Simulation summary

r²SCAN+rVV10 predicts that Cu₂CdSnTe₂S₂(010) surface in Fmm2, no. 42 (terminated by Cu₂Te₂ over CdSnS₂ and, on the other side, terminated by CdSnS₂ over Cu₂Te₂) has a surface energy averaged over both terminations of 0.45 J m⁻² and a mean direction-averaged surface stress (tensile positive) of 1.1 N/m. DFT-r2SCAN gives the (111) surface of FeNi7 in Fm-3m (ending in FeNi3 over 4 Ni and, on the other side, ending in 4 Ni over FeNi3) a surface energy averaged over both terminations of 2.17 J m⁻² and a mean direction-averaged surface stress (tensile positive) of 2.3 N/m.